CuCo2O4 (R3m), +3% uniaxial strain along [0001] by DFT-PBEsol -> net magnetic moment 0.15 μB/atom
ZrTaTi2Si4 (Pmm2), at 12 GPa by revTPSS -> volume 14.3 Å³/atom
Na2MgZnAs2 (P-4m2), +2% biaxial strain in the (001) plane by PET-MAD-S 1.6 (machine-learned potential) -> volume 21.8 Å³/atom
LiMgAuSn (F-43m), on the lattice of LiMgPdSn by PET-OMat-S (machine-learned potential) (remark: without LO-TO splitting) -> highest zone-center phonon frequency 322 cm-1
CuPt-ordered Ga2PAs (R3m), -0.75% biaxial strain in the (11-20) plane by HSE06@PBE -> computed smallest direct gap 1.810 eV; vs experiment: GaP0.5As0.5 (alloy, F-43m): smallest direct gap = 2.04 eV (polycrystal, 1e+17 carriers per cm³, 300 K, electroreflectance)
Ga5AlAs6 (P3m1) by rev-vdW-DF2 -> volume 23.3 Å³/atom
TaWMo2N4 (P3m1), -0.5% uniaxial strain along [0001] by DFT-PBEsol -> volume 10.0 Å³/atom
KLaTi2O6 (Amm2), +3.6% shear strain between [001] and [100] by SevenNet-l3i5+D3(BJ) (machine-learned potential) (remark: doubtful) -> energy relative to the unstrained cell 4.443 meV/atom, shear stress 3.312 GPa
Ga2InN3 (R3), -0.8% uniaxial strain along [0001] by HSE06@PBE -> computed smallest direct gap 1.975 eV
SiGe5N8 (Pm), -0.8% biaxial strain in the (001) plane by DFT-r2SCAN -> volume 11.9 Å³/atom
W2Mo2Se7Te (Cm), -0.75% biaxial strain in the (100) plane by GFN1-xTB (tight binding) (remark: doubtful: it relaxed to a cell whose proportions differ from the given one's by over 8%) -> volume 19.1 Å³/atom
HfZrSn2Se8, 2D slab by revPBE -> work function 5.58 eV